Relaxed structures from a DFT study of the etch step (*Si)2(*SiCl)SiCl + CF3(g) → (*Si)(*SiCl)SiCl(CF3) + *Si• (CF3• breaking the Si-Si back bond) on Si(100)-(2×1), with one Cl on each dimer atom

They can include metastable forms, forms that only their symmetry keeps from distorting, and reference structures, such as a clean host or a free molecule. Many lattices were held, and may come from another functional. Learned potentials proposed many of the starting structures, and made any amorphous part.

A slab (1 C, 8 Cl, 3 F, 16 H and 56 Si atoms, net moment 1 μB), relaxed in r2SCAN+rVV10 with the first 32 atoms held:
84
Lattice="10.8715 0 0 0 10.8715 0 0 0 27.5" pbc="T T F"
H 0.805 0.805 6.004
H 6.24 0.804 6
H 1.913 1.913 6.004
H 7.35 1.914 6
H 3.523 3.523 6.004
H 8.958 3.522 6
H 4.63 4.63 6.004
H 10.068 4.632 6
H 0.804 6.24 6
H 6.241 6.241 6.004
H 1.914 7.35 6
H 7.348 7.348 6.004
H 3.522 8.958 6
H 8.959 8.959 6.004
H 4.632 10.068 6
H 10.066 10.066 6.004
Si 0 0 6.927
Si 5.436 0 6.927
Si 2.718 2.718 6.927
Si 8.154 2.718 6.927
Si 0 5.436 6.927
Si 5.436 5.436 6.927
Si 2.718 8.154 6.927
Si 8.154 8.154 6.927
Si 4.077 1.359 8.286
Si 9.513 1.359 8.286
Si 1.359 4.077 8.286
Si 6.795 4.077 8.286
Si 4.077 6.795 8.286
Si 9.513 6.795 8.286
Si 1.359 9.513 8.286
Si 6.795 9.513 8.286
Si 8.137 0.017 9.64
Si 5.451 2.701 9.637
Si 10.854 2.745 9.64
Si 8.187 5.415 9.64
Si 2.687 5.46 9.646
Si 0.022 8.127 9.646
Si 5.413 8.169 9.636
Si 2.733 10.853 9.641
Si 1.357 1.368 10.925
Si 4.067 4.078 10.921
Si 6.804 6.795 10.909
Si 9.515 9.506 10.925
Si 6.801 1.368 11.054
Si 9.552 4.108 11.079
Si 1.342 6.783 11.095
Si 4.048 9.483 11.058
Si 5.441 5.439 12.219
Si 8.16 8.14 12.248
Si 0.004 10.87 12.24
Si 2.704 2.734 12.259
Si 8.185 2.744 12.421
Si 5.417 10.854 12.394
Si 2.689 8.133 12.492
Si 0.013 5.45 12.558
Si 9.588 1.334 13.682
Si 4.006 1.37 13.653
Si 6.768 4.149 13.664
Si 4.142 6.704 13.717
Si 6.823 9.462 13.651
Si 1.469 4.016 13.828
Si 9.42 6.885 13.808
Si 1.26 9.565 13.75
Si 5.049 3.086 14.825
Si 8.558 10.466 14.85
Si 2.233 0.477 14.921
Si 5.901 7.699 14.895
Si 0.52 2.176 14.954
Si 3.422 4.823 14.955
Si 7.564 5.961 14.952
Si 10.251 8.784 14.964
F 1.428 6.778 15.992
F 10.542 5.517 16.204
Cl 5.586 2.473 16.709
C 0.864 5.798 16.707
Cl 8.01 0.118 16.756
Cl 5.398 8.276 16.803
Cl 0.029 2.512 16.928
Cl 7.743 5.458 16.939
Cl 2.751 10.866 16.851
Cl 3.562 5.124 17.007
Cl 10.46 8.685 17.017
F 0.794 6.086 17.979

A slab (1 C, 8 Cl, 3 F, 16 H and 56 Si atoms, net moment 1 μB), relaxed in r2SCAN+rVV10 with the first 32 atoms held:
84
Lattice="10.8715 0 0 0 10.8715 0 0 0 27.5" pbc="T T F"
H 0.805 0.805 6.004
H 6.24 0.804 6
H 1.913 1.913 6.004
H 7.35 1.914 6
H 3.523 3.523 6.004
H 8.958 3.522 6
H 4.63 4.63 6.004
H 10.068 4.632 6
H 0.804 6.24 6
H 6.241 6.241 6.004
H 1.914 7.35 6
H 7.348 7.348 6.004
H 3.522 8.958 6
H 8.959 8.959 6.004
H 4.632 10.068 6
H 10.066 10.066 6.004
Si 0 0 6.927
Si 5.436 0 6.927
Si 2.718 2.718 6.927
Si 8.154 2.718 6.927
Si 0 5.436 6.927
Si 5.436 5.436 6.927
Si 2.718 8.154 6.927
Si 8.154 8.154 6.927
Si 4.077 1.359 8.286
Si 9.513 1.359 8.286
Si 1.359 4.077 8.286
Si 6.795 4.077 8.286
Si 4.077 6.795 8.286
Si 9.513 6.795 8.286
Si 1.359 9.513 8.286
Si 6.795 9.513 8.286
Si 8.132 0.026 9.641
Si 5.457 2.704 9.637
Si 10.843 2.743 9.641
Si 8.169 5.421 9.642
Si 2.697 5.458 9.644
Si 0.031 8.129 9.638
Si 5.415 8.167 9.643
Si 2.743 10.839 9.641
Si 1.353 1.353 10.903
Si 4.09 4.091 10.923
Si 6.791 6.793 10.934
Si 9.524 9.515 10.903
Si 6.791 1.371 11.069
Si 9.506 4.086 11.073
Si 1.359 6.79 11.082
Si 4.063 9.481 11.08
Si 2.728 2.713 12.21
Si 8.176 8.158 12.22
Si 0.008 10.866 12.234
Si 5.431 5.444 12.277
Si 5.429 10.86 12.432
Si 8.138 2.745 12.476
Si 0 5.441 12.482
Si 2.711 8.123 12.515
Si 9.588 1.321 13.68
Si 3.969 1.372 13.667
Si 1.432 3.976 13.671
Si 9.433 6.864 13.73
Si 6.882 9.473 13.661
Si 1.266 9.553 13.74
Si 6.708 4.151 13.768
Si 4.161 6.717 13.791
Si 2.19 0.48 14.928
Si 0.515 2.209 14.924
Si 4.944 3.059 14.934
Si 5.97 7.738 14.937
Si 10.308 8.689 14.948
Si 8.646 10.418 14.891
Si 7.647 5.965 14.978
Si 3.586 5.03 15.377
F 0.852 5.671 15.829
C 2.067 5.678 16.449
Cl 5.601 2.186 16.672
F 2.342 6.981 16.707
Cl 5.486 8.61 16.736
Cl 8.226 0.046 16.835
Cl 8.329 5.453 16.847
Cl 2.654 0.015 16.873
Cl 10.85 2.645 16.854
Cl 4.911 5.405 17.003
Cl 10.606 8.389 16.956
F 1.902 5.063 17.624

A slab (1 C, 8 Cl, 3 F, 16 H and 56 Si atoms, net moment 1 μB), relaxed in r2SCAN+rVV10 with the first 32 atoms held:
84
Lattice="10.8715 0 0 0 10.8715 0 0 0 27.5" pbc="T T F"
H 0.805 0.805 6.004
H 6.24 0.804 6
H 1.913 1.913 6.004
H 7.35 1.914 6
H 3.523 3.523 6.004
H 8.958 3.522 6
H 4.63 4.63 6.004
H 10.068 4.632 6
H 0.804 6.24 6
H 6.241 6.241 6.004
H 1.914 7.35 6
H 7.348 7.348 6.004
H 3.522 8.958 6
H 8.959 8.959 6.004
H 4.632 10.068 6
H 10.066 10.066 6.004
Si 0 0 6.927
Si 5.436 0 6.927
Si 2.718 2.718 6.927
Si 8.154 2.718 6.927
Si 0 5.436 6.927
Si 5.436 5.436 6.927
Si 2.718 8.154 6.927
Si 8.154 8.154 6.927
Si 4.077 1.359 8.286
Si 9.513 1.359 8.286
Si 1.359 4.077 8.286
Si 6.795 4.077 8.286
Si 4.077 6.795 8.286
Si 9.513 6.795 8.286
Si 1.359 9.513 8.286
Si 6.795 9.513 8.286
Si 8.131 0.022 9.641
Si 5.458 2.695 9.641
Si 10.85 2.74 9.641
Si 8.176 5.414 9.641
Si 2.695 5.458 9.641
Si 0.021 8.132 9.641
Si 5.413 8.176 9.64
Si 2.74 10.85 9.641
Si 1.359 1.359 10.918
Si 4.076 4.076 10.916
Si 6.795 6.795 10.916
Si 9.512 9.513 10.918
Si 6.794 1.359 11.075
Si 9.513 4.076 11.074
Si 1.358 6.795 11.074
Si 4.077 9.513 11.074
Si 0 0 12.238
Si 2.718 2.717 12.237
Si 5.436 5.436 12.234
Si 8.153 8.154 12.237
Si 5.436 0 12.472
Si 8.154 2.716 12.469
Si -0.001 5.436 12.469
Si 2.716 8.155 12.469
Si 9.579 1.293 13.72
Si 4.009 1.424 13.72
Si 1.425 4.011 13.717
Si 6.728 4.142 13.714
Si 4.143 6.73 13.713
Si 9.445 6.859 13.717
Si 6.861 9.447 13.72
Si 1.292 9.578 13.719
Si 2.211 0.504 14.932
Si 0.503 2.217 14.931
Si 4.933 3.221 14.927
Si 3.225 4.932 14.923
Si 7.647 5.937 14.927
Si 5.938 7.649 14.927
Si 10.368 8.653 14.93
Si 8.66 10.366 14.932
Cl 2.701 0.006 16.867
Cl 0.007 2.73 16.861
Cl 5.428 2.73 16.862
Cl 2.737 5.434 16.86
Cl 8.139 5.441 16.859
Cl 5.441 8.141 16.862
Cl 10.865 8.143 16.86
Cl 8.169 10.865 16.866
F 10.421 5.258 19.138
C 0.781 5.381 19.601
F 1.181 6.641 19.558
F 0.883 4.891 20.823

A slab (1 C, 8 Cl, 3 F, 16 H and 56 Si atoms, net moment 1 μB), relaxed in r2SCAN+rVV10 with the first 32 atoms held:
84
Lattice="10.8715 0 0 0 10.8715 0 0 0 27.5" pbc="T T F"
H 0.805 0.805 6.004
H 6.24 0.804 6
H 1.913 1.913 6.004
H 7.35 1.914 6
H 3.523 3.523 6.004
H 8.958 3.522 6
H 4.63 4.63 6.004
H 10.068 4.632 6
H 0.804 6.24 6
H 6.241 6.241 6.004
H 7.348 7.348 6.004
H 1.914 7.35 6
H 3.522 8.958 6
H 8.959 8.959 6.004
H 4.632 10.068 6
H 10.066 10.066 6.004
Si 0 0 6.927
Si 5.436 0 6.927
Si 2.718 2.718 6.927
Si 8.154 2.718 6.927
Si 0 5.436 6.927
Si 5.436 5.436 6.927
Si 2.718 8.154 6.927
Si 8.154 8.154 6.927
Si 4.077 1.359 8.286
Si 9.513 1.359 8.286
Si 1.359 4.077 8.286
Si 6.795 4.077 8.286
Si 4.077 6.795 8.286
Si 9.513 6.795 8.286
Si 1.359 9.513 8.286
Si 6.795 9.513 8.286
Si 8.128 0.021 9.641
Si 5.45 2.696 9.637
Si 10.859 2.739 9.644
Si 8.188 5.41 9.642
Si 2.695 5.456 9.645
Si 0.025 8.122 9.638
Si 5.412 8.182 9.641
Si 2.733 10.858 9.641
Si 1.361 1.363 10.935
Si 4.062 4.062 10.923
Si 6.802 6.799 10.903
Si 9.51 9.499 10.903
Si 6.783 1.363 11.069
Si 9.544 4.088 11.082
Si 1.364 6.794 11.083
Si 4.069 9.521 11.071
Si 5.44 5.424 12.209
Si 8.16 8.143 12.236
Si 10.867 10.849 12.22
Si 2.709 2.723 12.28
Si 8.164 2.725 12.435
Si 5.41 0.015 12.475
Si 0.032 5.441 12.517
Si 2.711 8.159 12.479
Si 9.55 1.269 13.662
Si 6.776 4.182 13.669
Si 4.181 6.732 13.661
Si 9.469 6.882 13.743
Si 6.833 9.437 13.68
Si 1.287 9.592 13.731
Si 4.001 1.443 13.767
Si 1.435 3.991 13.798
Si 0.412 2.18 14.938
Si 5.091 3.204 14.937
Si 7.667 5.962 14.93
Si 5.94 7.641 14.924
Si 10.337 8.713 14.947
Si 8.608 10.374 14.893
Si 2.187 0.506 14.979
Si 3.117 4.549 15.398
F 2.479 7.289 15.821
C 2.476 6.081 16.455
Cl 5.964 2.528 16.668
Cl 10.413 2.663 16.738
F 1.173 5.809 16.718
Cl 8.113 10.789 16.839
Cl 8.122 5.493 16.876
Cl 5.499 8.182 16.851
Cl 2.689 10.697 16.851
Cl 2.745 3.24 17.029
Cl 10.643 8.416 16.954
F 3.093 6.259 17.627

A slab (1 C, 8 Cl, 3 F, 16 H and 56 Si atoms, net moment 1 μB), relaxed in r2SCAN+rVV10 with the first 32 atoms held:
84
Lattice="10.8715 0 0 0 10.8715 0 0 0 27.5" pbc="T T F"
H 0.805 0.805 6.004
H 6.24 0.804 6
H 1.913 1.913 6.004
H 7.35 1.914 6
H 3.523 3.523 6.004
H 8.958 3.522 6
H 4.63 4.63 6.004
H 10.068 4.632 6
H 0.804 6.24 6
H 6.241 6.241 6.004
H 1.914 7.35 6
H 7.348 7.348 6.004
H 3.522 8.958 6
H 8.959 8.959 6.004
H 4.632 10.068 6
H 10.066 10.066 6.004
Si 0 0 6.927
Si 5.436 0 6.927
Si 2.718 2.718 6.927
Si 8.154 2.718 6.927
Si 0 5.436 6.927
Si 5.436 5.436 6.927
Si 2.718 8.154 6.927
Si 8.154 8.154 6.927
Si 4.077 1.359 8.286
Si 9.513 1.359 8.286
Si 1.359 4.077 8.286
Si 6.795 4.077 8.286
Si 4.077 6.795 8.286
Si 9.513 6.795 8.286
Si 1.359 9.513 8.286
Si 6.795 9.513 8.286
Si 8.132 0.018 9.641
Si 5.451 2.694 9.639
Si 10.855 2.739 9.642
Si 8.184 5.411 9.636
Si 2.696 5.457 9.642
Si 0.026 8.123 9.644
Si 5.41 8.184 9.638
Si 2.734 10.855 9.645
Si 1.358 1.364 10.933
Si 4.065 4.066 10.919
Si 6.806 6.808 10.896
Si 9.514 9.506 10.914
Si 6.786 1.357 11.07
Si 9.531 4.089 11.074
Si 1.367 6.791 11.085
Si 4.063 9.509 11.077
Si 5.461 5.422 12.193
Si 8.154 8.151 12.238
Si 0.007 10.851 12.236
Si 2.698 2.735 12.27
Si 8.167 2.717 12.438
Si 5.414 0.009 12.471
Si 0.015 5.438 12.501
Si 2.725 8.135 12.495
Si 9.565 1.281 13.68
Si 3.988 1.445 13.739
Si 6.766 4.173 13.667
Si 4.2 6.691 13.694
Si 9.464 6.882 13.732
Si 6.831 9.438 13.697
Si 1.29 9.569 13.744
Si 1.417 4.003 13.789
Si 0.455 2.175 14.947
Si 5.031 3.226 14.903
Si 7.678 5.943 14.925
Si 5.958 7.629 14.942
Si 8.607 10.388 14.898
Si 2.205 0.495 14.96
Si 10.319 8.706 14.957
Si 3.073 5.001 15.159
Cl 2.263 6.946 15.784
Cl 5.834 2.553 16.67
Cl 10.635 2.578 16.836
Cl 8.089 10.847 16.831
Cl 8.166 5.422 16.851
Cl 5.486 8.108 16.879
Cl 2.715 10.781 16.861
C 2.89 4.391 17.034
Cl 10.55 8.365 16.973
F 2.882 3.033 17.107
F 1.768 4.807 17.641
F 3.926 4.826 17.783

A slab (1 C, 8 Cl, 3 F, 16 H and 56 Si atoms, net moment 1 μB), relaxed in r2SCAN+rVV10 with the first 32 atoms held:
84
Lattice="10.8715 0 0 0 10.8715 0 0 0 27.5" pbc="T T F"
H 0.805 0.805 6.004
H 6.24 0.804 6
H 1.913 1.913 6.004
H 7.35 1.914 6
H 3.523 3.523 6.004
H 8.958 3.522 6
H 4.63 4.63 6.004
H 10.068 4.632 6
H 0.804 6.24 6
H 6.241 6.241 6.004
H 1.914 7.35 6
H 7.348 7.348 6.004
H 3.522 8.958 6
H 8.959 8.959 6.004
H 4.632 10.068 6
H 10.066 10.066 6.004
Si 0 0 6.927
Si 5.436 0 6.927
Si 2.718 2.718 6.927
Si 8.154 2.718 6.927
Si 0 5.436 6.927
Si 5.436 5.436 6.927
Si 2.718 8.154 6.927
Si 8.154 8.154 6.927
Si 4.077 1.359 8.286
Si 9.513 1.359 8.286
Si 1.359 4.077 8.286
Si 6.795 4.077 8.286
Si 4.077 6.795 8.286
Si 9.513 6.795 8.286
Si 1.359 9.513 8.286
Si 6.795 9.513 8.286
Si 8.13 0.02 9.641
Si 5.45 2.695 9.64
Si 10.854 2.74 9.643
Si 8.183 5.413 9.636
Si 2.696 5.456 9.644
Si 0.025 8.123 9.642
Si 5.41 8.183 9.639
Si 2.733 10.858 9.643
Si 1.357 1.365 10.934
Si 4.062 4.064 10.924
Si 6.799 6.802 10.9
Si 9.511 9.504 10.911
Si 6.785 1.358 11.071
Si 9.529 4.09 11.075
Si 1.365 6.791 11.084
Si 4.063 9.514 11.073
Si 5.453 5.418 12.204
Si 8.15 8.148 12.235
Si 0.002 10.851 12.232
Si 2.699 2.73 12.276
Si 8.162 2.722 12.44
Si 5.411 0.011 12.473
Si 0.014 5.439 12.502
Si 2.721 8.144 12.486
Si 9.564 1.284 13.675
Si 6.754 4.165 13.68
Si 4.194 6.714 13.694
Si 9.459 6.88 13.729
Si 6.833 9.439 13.694
Si 1.287 9.572 13.74
Si 3.995 1.449 13.751
Si 1.418 4.006 13.79
Si 0.454 2.174 14.946
Si 5.011 3.242 14.93
Si 7.675 5.939 14.924
Si 5.963 7.632 14.946
Si 8.61 10.389 14.895
Si 2.204 0.495 14.958
Si 10.318 8.703 14.952
Si 3.09 4.963 15.173
Cl 2.338 6.957 15.774
Cl 5.792 2.577 16.711
Cl 10.616 2.555 16.833
Cl 8.174 5.415 16.846
Cl 8.081 10.849 16.823
Cl 5.505 8.111 16.886
Cl 2.696 10.776 16.863
C 2.836 4.394 17.049
Cl 10.563 8.343 16.963
F 2.821 3.038 17.147
F 1.698 4.829 17.613
F 3.85 4.839 17.823

A slab (1 C, 8 Cl, 3 F, 16 H and 56 Si atoms, net moment 1 μB), relaxed in r2SCAN+rVV10 with the first 32 atoms held:
84
Lattice="10.8715 0 0 0 10.8715 0 0 0 27.5" pbc="T T F"
H 0.805 0.805 6.004
H 6.24 0.804 6
H 1.913 1.913 6.004
H 7.35 1.914 6
H 3.523 3.523 6.004
H 8.958 3.522 6
H 4.63 4.63 6.004
H 10.068 4.632 6
H 0.804 6.24 6
H 6.241 6.241 6.004
H 1.914 7.35 6
H 7.348 7.348 6.004
H 3.522 8.958 6
H 8.959 8.959 6.004
H 4.632 10.068 6
H 10.066 10.066 6.004
Si 0 0 6.927
Si 5.436 0 6.927
Si 2.718 2.718 6.927
Si 8.154 2.718 6.927
Si 0 5.436 6.927
Si 5.436 5.436 6.927
Si 2.718 8.154 6.927
Si 8.154 8.154 6.927
Si 4.077 1.359 8.286
Si 9.513 1.359 8.286
Si 1.359 4.077 8.286
Si 6.795 4.077 8.286
Si 4.077 6.795 8.286
Si 9.513 6.795 8.286
Si 1.359 9.513 8.286
Si 6.795 9.513 8.286
Si 8.128 0.021 9.641
Si 5.45 2.696 9.637
Si 10.858 2.739 9.643
Si 8.187 5.409 9.641
Si 2.695 5.457 9.644
Si 0.024 8.122 9.638
Si 5.411 8.183 9.642
Si 2.733 10.857 9.641
Si 1.36 1.361 10.934
Si 4.061 4.061 10.922
Si 6.801 6.799 10.902
Si 9.509 9.498 10.903
Si 6.783 1.363 11.069
Si 9.542 4.088 11.08
Si 1.363 6.795 11.082
Si 4.067 9.52 11.074
Si 5.439 5.423 12.208
Si 8.158 8.142 12.236
Si 10.867 10.847 12.22
Si 2.708 2.721 12.278
Si 8.164 2.723 12.434
Si 5.41 0.016 12.476
Si 0.029 5.442 12.515
Si 2.712 8.155 12.482
Si 9.549 1.267 13.66
Si 6.779 4.183 13.668
Si 4.175 6.72 13.666
Si 9.47 6.885 13.745
Si 6.829 9.434 13.681
Si 1.288 9.592 13.733
Si 4.001 1.447 13.769
Si 1.433 3.991 13.792
Si 0.412 2.181 14.935
Si 5.089 3.213 14.937
Si 7.669 5.962 14.93
Si 5.936 7.635 14.925
Si 10.334 8.719 14.95
Si 8.602 10.377 14.892
Si 2.187 0.508 14.98
Si 3.112 4.568 15.386
F 2.452 7.305 15.808
C 2.438 6.094 16.435
Cl 5.955 2.55 16.676
Cl 10.412 2.661 16.734
F 1.131 5.812 16.665
Cl 8.094 10.796 16.834
Cl 8.126 5.492 16.875
Cl 5.484 8.164 16.853
Cl 2.689 10.708 16.855
Cl 2.742 3.26 17.021
Cl 10.631 8.431 16.959
F 3.026 6.27 17.622
